Simulation summary

With rVV10, we obtain for a neutral vacant I site (site 1 of 3) in monoclinic Sc<sub>2</sub>I<sub>3</sub> [C2/m, no. 12] (Sc-rich limit, 30-atom supercell) a formation energy of 1.1 eV. With r2SCAN-L, we obtain for a neutral vacant Pt site (site 2 of 3) in monoclinic Pt<sub>5</sub>PdTe<sub>12</sub> [C2/m, no. 12] (36 atoms per supercell, pure elements as reference) (remark: doubtful: it includes the strain energy of another functional's geometry) a formation energy of 2.1 eV. Calculations on a neutral vacant Mo site (site 2 of 2) in orthorhombic VMo<sub>2</sub>TaS<sub>8</sub> [Pmm2, no. 25] (24 atoms per supercell, pure elements as reference) with rVV10 (remark: doubtful: the cell, or its vacuum, may be too small for this result) yield a formation energy of 4.4 eV. With r2SCAN, we obtain for a neutral vacant Ge site (10-fold site) in hexagonal BaPd<sub>6</sub>Ge<sub>4</sub> [P-6m2, no. 187] (33 atoms per supercell, pure elements as reference) a formation energy of 1.1 eV. With PET-OMat-S (machine-learned potential), we obtain for a neutral Fe-on-S antisite in FeNi2S4 [I41/amd] (28-atom cell, from the pure elements) a formation energy of 2.7 eV. Calculations on a neutral vacant C site (site 5 of 7) in triclinic Hf<sub>3</sub>Ta<sub>4</sub>C<sub>7</sub> [P1, no. 1] (42 atoms per supercell, pure elements as reference) with r2SCAN yield a formation energy of 1.5 eV. With MACE-MPA-0 (machine-learned potential), we obtain for a neutral In vacancy in NaInGe [F-43m] (24-atom cell, from the pure elements) a formation energy of 1.4 eV. With HSE06, we obtain for a neutral vacant C site in monoclinic Zr<sub>2</sub>TaC<sub>2</sub> [C2/c, no. 15] (30 atoms per supercell, pure elements as reference) (remark: doubtful: it includes the strain energy of another functional's geometry) a formation energy of 2.7 eV. With r2SCAN+SOC, we obtain for a neutral F interstitial in SnPt3Se8 [C2/m] (24-atom cell, from the pure elements) (remark: doubtful: it includes the strain energy of another functional's geometry) a formation energy of -1.1 eV. With r2SCAN, we obtain for a neutral Cr-on-Y antisite in monoclinic Y<sub>2</sub>Cr<sub>2</sub>CSi<sub>2</sub> [C2/m, no. 12] (28 atoms per supercell, pure elements as reference) (remark: doubtful: the cells may be in different spin or electronic states, so their differences needn't come from the stated change) a formation energy of 2.2 eV. Calculations on a neutral vacant Ba site (next to 3 Ag and 4 Cu) in orthorhombic Ba<sub>4</sub>Ag<sub>3</sub>Cu [Pmm2, no. 25] (32 atoms per supercell, pure elements as reference) with r2SCAN yield a formation energy of 1.5 eV. Calculations on a neutral O interstitial in Ca5Mg [P4/mmm] (24-atom cell, Ca-rich) with SevenNet-0 (machine-learned potential) yield a formation energy of -5.4 eV. Calculations on a neutral vacant Y site (site 1 of 2) in rhombohedral LaY<sub>4</sub>Se<sub>5</sub> [R-3m, no. 166] (30 atoms per supercell, pure elements as reference) with HSE06 (remark: doubtful: it includes the strain energy of another functional's geometry) yield a formation energy of 0.5 eV. With HSE06, we obtain for a neutral vacant La site (site 1 of 2) in tetragonal MgLa<sub>2</sub>Y [I-4m2, no. 119] (36 atoms per supercell, pure elements as reference) (remark: doubtful: it includes the strain energy of another functional's geometry) a formation energy of 1.3 eV. With TPSS, we obtain for a neutral P vacancy (site 2 of 8) in In3Ga4AlP8 [Pm] (32-atom cell, from the pure elements) (remark: doubtful: it includes the strain energy of another functional's geometry) a formation energy of 3.6 eV. With r2SCAN, we obtain for a neutral Ca vacancy in CaMg2La [Fm-3m] (32-atom cell, from the pure elements) a formation energy of 2.0 eV. Calculations on a neutral In-on-Nb antisite in tetragonal Mg<sub>2</sub>NbRh<sub>4</sub>In [P4/mmm, no. 123] (32 atoms per supercell, pure elements as reference) with HSE06 (remark: doubtful: it includes the strain energy of another functional's geometry) yield a formation energy of -0.3 eV. With HSE06, we obtain for a neutral vacant K site (9-fold site) in orthorhombic KAs [P2<sub>1</sub>2<sub>1</sub>2<sub>1</sub>, no. 19] (K-rich limit, 32-atom supercell) (remark: doubtful: it includes the strain energy of another functional's geometry) a formation energy of 1.8 eV. Calculations on a neutral As-on-In antisite (site 1 of 3) in monoclinic In<sub>5</sub>As<sub>3</sub>Sb<sub>2</sub> [C2/m, no. 12] (30 atoms per supercell, pure elements as reference) with MACE-MPA-0 (machine-learned potential) yield a formation energy of 0.4 eV. Calculations on a neutral Y-on-Cu antisite in orthorhombic Y<sub>3</sub>CuO [Cmcm, no. 63] (30 atoms per supercell, pure elements as reference) with PBEsol yield a formation energy of 2.2 eV. With PBEsol, we obtain for a neutral Al-on-Ti antisite in TiAgAl3 [R3m] (35-atom cell, from the pure elements) a formation energy of -0.2 eV. With vdW-DF2, we obtain for a neutral vacant Sr site in rhombohedral NaSr<sub>3</sub>TaO<sub>6</sub> [R-3c, no. 167] (44 atoms per supercell, pure elements as reference) (remark: doubtful: it includes the strain energy of another functional's geometry) a formation energy of 8.7 eV. With r2SCAN, we obtain for a neutral vacant P site (next to 1 Nb, 4 P and 4 Ta) in tetragonal TaNbSi<sub>2</sub>P<sub>2</sub> [P4mm, no. 99] (24 atoms per supercell, pure elements as reference) a formation energy of 2.5 eV. With r2SCAN, we obtain for a neutral Co vacancy (site 1 of 3) in Co6NiSi7 [C2/m] (28-atom cell, from the pure elements) (remark: doubtful: it includes the strain energy of another functional's geometry) a formation energy of 0.9 eV.